Q: What does HSE06 hybrid DFT give for orthorhombic ScMo2B4 [Immm, No. 71]?
A: The E_form is -0.7 eV per atom.

Q: What does optB88-vdW give for LaTaAs2 [R-3m]?
A: The average volume per atom is 23 Å^3/atom.

Task: estimate the mBEEF result for cubic ZrCu2Hg [Fm-3m, No. 225] (lattice parameters set to ZrCu2Zn values).
Answer: average DOS within approximately ±0.2 eV of the Fermi level 0.297 states/eV per atom and average electron speed at the Fermi level 6.066 10⁵ m/s

Task: estimate the r2SCAN meta-GGA result for orthorhombic Mg2TeO5 [Cmcm, No. 63].
Answer: electron effective mass 0.46 m_0

Task: estimate the WC result for Cu4SnBi [F-43m].
Answer: lowest zone-centre optic mode frequency (negative when imaginary) 90.60 cm^-1

Q: What does DFT (PBEsol) give for rhombohedral Cd2Mg3S2Te3 [R3m, No. 160] ((0001)-plane biaxial strain: -1%) (remark: without LO-TO splitting)?
A: The ω_max(Γ) is 305 cm^-1.

Q: What does DFT (PBEsol) give for cubic Gd3AlC [Pm-3m, No. 221] (remark: without LO-TO splitting)?
A: The ω_max(Γ) is 256 cm^-1.

Q: What does HSE06 hybrid DFT give for tetragonal LaSi2NbO8 [I-4m2, No. 119] (lattice parameters set to YSi2NbO8 values)?
A: The calculated minimum direct band gap is 4.005 eV.

Task: estimate the DFT (PBEsol) result for InGa2AlSb4 [P-42m] (+2% biaxial strain in the (001) plane).
Answer: average volume per atom 31 Å^3/atom

Q: What does HSE06 hybrid DFT give for orthorhombic TiPtZn [Cmcm, No. 63]?
A: The E_form is -0.8 eV per atom.

Q: What does r2SCAN meta-GGA give for cubic Mo6GeSi [Pm-3, No. 200]?
A: The average volume per atom is 15 Å^3/atom.

Task: estimate the WC result for trigonal W3VSi2C6 [P3m1, No. 156].
Answer: average volume per atom 12 Å^3/atom

Task: estimate the HSE06 hybrid DFT result for Cu2CrS4 [P-42m] (-2% biaxial strain in the (001) plane).
Answer: calculated Eg 1.1 eV

Task: estimate the mBEEF result for Pb2MgSSe2 [Imm2].
Answer: average volume per atom 26 Å^3/atom

Q: What does HSE06 hybrid DFT give for orthorhombic VRuO4 [Cmmm, No. 65] (remark: doubtful: the cells may be in different spin or electronic states, so their differences needn't come from the stated change)?
A: The lowest zone-centre optic mode frequency (negative when imaginary) is -315.6 cm^-1.

Task: estimate the r2SCAN+D3(BJ)-ATM result for monoclinic Na3Ag2AuF6 [C2/m, No. 12] ((001)-plane biaxial strain: +0.8%).
Answer: mean clamped-ion dielectric constant 3.175 and polarization-averaged long-wavelength refractive index 1.782

Task: estimate the r2SCAN meta-GGA result for tetragonal BaMg2AgGa [I4mm, No. 107].
Answer: average DOS within approximately ±0.2 eV of the Fermi level 0.680 states/eV per atom, ħω_p (directional average) 3.671 eV, ħω_p,ab 3.290 eV, unscreened plasma frequency along c 4.335 eV, product of resistivity and electron mean free path, averaged over directions 20.32 10⁻¹⁶ Ω m² and ab-plane ρ × λ 20.31 10⁻¹⁶ Ω m²

Q: What does DFT (PBEsol) give for tetragonal B3N2As [I-4m2, No. 119] (under uniaxial strain of -2.4% in the [001] direction)?
A: The average volume per atom is 8 Å^3/atom.

Q: What does DFT (PBEsol) give for rhombohedral GaAlNP [R3m, No. 160] (remark: without LO-TO splitting)?
A: The ω_max(Γ) is 667 cm^-1.

Task: estimate the r2SCAN+rVV10 result for LaNi4Si [Cmmm].
Answer: average DOS within approximately ±0.4 eV of the Fermi level 0.581 states/eV per atom

Q: What does HSE06+D3(BJ) give for monoclinic Re3S3SeTe2 [Cm, No. 8]?
A: The maximum site-projected spin moment is 0.531 μ_B.

Q: What does HSE06 hybrid DFT give for triclinic AgCuCdGeSe3S [P1, No. 1]?
A: The electron effective mass is 0.11 m_0.

Q: What does vdW-DF-cx give for trigonal Zr2S [P-3m1, No. 164] (remark: without LO-TO splitting)?
A: The ω_max(Γ) is 370 cm^-1.

Task: estimate the r2SCAN+D3(BJ)-ATM result for TiGeO4 [I-4m2] (on the lattice of TiSnO4) (remark: without LO-TO splitting).
Answer: ω_max(Γ) 626 cm^-1